1. TiW2Mo4Al [R3m], +2% uniaxial deformation along [0001]: r2SCAN average volume per atom 16 Å3/atom
2. Fe5Co6Ga [Cmmm], under +1.5% shear between [001] and [010]: HSE06 DOS within ~0.4 eV of EF 0.134 states/eV per atom, spin polarization near EF 79.90 %, maximum spin magnetic moment on a single atom 3.248 μ_B
3. Sn4Pb4SeSTe6 [P-1]: LAK (remark: doubtful: it includes the strain energy of another functional's geometry) formation enthalpy -0.3 eV per atom
4. C10H2I2O2S2 [P2_1/c], at 4.5 gigapascals: optB88-vdW hole conductivity effective mass (directional harmonic mean) 1.692 m₀
5. ordered Nb3In0.25Al0.75 [Pmmm], +1.5% uniaxial deformation along [010]: PBEsol (remark: doubtful: the average over energy may be far from the value at the Fermi level itself, and can even change the other way) DOS within ~0.4 eV of EF 1.185 states/eV per atom
6. HfTi2S4Se2 [P-3m1]: PBEsol (remark: doubtful: it includes the strain energy of another functional's geometry) formation enthalpy -1.4 eV per atom
7. LiAg4Zn4 [I4/mmm]: MACE-MPA-0 (machine-learned potential) (remark: without LO-TO splitting) maximum zone-center phonon frequency (no LO-TO splitting) 357 cm⁻¹
8. Pt6Mn5Fe [C2/m]: MACE-MPA-0 (machine-learned potential) bulk modulus K 160 GPa